First-principles data

- hydroxylated m-ZrO2(-111) slab with 4.5 bridge-bonded OH per nm² of surface, surface Zr atom (bonded to 6 O, and to O of the adsorbate; 1.2 Å below the adsorbate-free surface's top heavy atom) beside intact adsorbed Hf(MeCp)2Me(OMe), at a coverage of 0.75/nm²: r2SCAN+rVV10 min. Zr-O bond distance 2.12 Å, longest Zr–O bond length 2.22 Å, length of the Zr-O bond to the adsorbed species 2.24 Å